DFT results

At the r2SCAN+D3(BJ) level, monoclinic AlN6Sc4Y(100) surface (C2/m) (9.5 Å film) shows an electron affinity of 2.5 eV. According to WC, the (100) surface of Y2Sc2AlN5 (C2/m) (14.1 Å film) (remark: doubtful: the gap is so narrow that the bands may be crossed or inverted) has a calculated band gap of 0.1 eV. According to HSE06 hybrid DFT, monoclinic GeNiV(010) surface (P2_1/m) (4.0 Å film) (remark: doubtful: it includes the strain energy of another functional's geometry) has a surface energy of 2.0 J/m2. At the DFT (PBEsol) level, Ge substituting for N in KNCO (R3m) (1 in 16) shows a net spin moment of the cell of 1 μB and a largest spin moment on one atom of 0.088 μB. According to rev-vdW-DF2, monoclinic Ag2Au5Pd2(001) surface (C2/m) (8.1 Å film) (remark: doubtful: it includes the strain energy of another functional's geometry) has a surface energy of 1.4 J/m2. According to r2SCAN meta-GGA, rhombohedral Ag3Au3In4Pd3Sn2 (R3) (remark: doubtful: the k-mesh, or the interpolation on it, may be too coarse) has a lattice constant a of 7.833 Å and a lattice constant c of 17.02 Å. According to DFT (PBEsol), RuFeRhGa (F-43m) has an elastic constant C12 of 184.2 GPa, an elastic constant C44 of 133.2 GPa, a largest spin moment on one atom of 3.085 μB, a Poisson's ratio (Hill average) of 0.304, a longitudinal speed of sound in a polycrystal of 5.988 km/s and a transverse speed of sound in a polycrystal of 3.179 km/s. According to DFT (PBEsol), an In substitutional on Al (InAl) in tetragonal AlFe5 (P4/mmm) (1 in 4) has a lattice constant a of 2.838 Å, a lattice constant c of 8.494 Å, a mean distance from the doped site to its 14 nearest neighbours of 2.704 Å and a change in volume per atom of 2.968 %.